Calculated properties

compound  symmetry  functional  result
NaLaP$_2$O$_7$  Pnma, No. 62  r2SCAN  b-axis hole effective mass 1.3 mₑ; c-axis hole effective mass 19 mₑ
RbPbPaO$_5$  C2/c, No. 15  r2SCAN  c-axis hole effective mass 0.61 mₑ; b-axis hole effective mass 6.0 mₑ; hole effective mass along a* 14 mₑ
NbO(PO$_4$)  Cc, No. 9  r2SCAN  m*$_h$ (5° off [10$\bar{1}$]) 2.2 mₑ; m*$_h$ (5° off [101]) 3.5 mₑ; b-axis hole effective mass 5.7 mₑ
Cu$_2$ZrS$_3$  C2/m, No. 12  r2SCAN  b-axis hole effective mass 0.71 mₑ; m*$_h$ (18° off [101]) 2.1 mₑ; valence-band hole effective mass at an angle of 32° to c 12 mₑ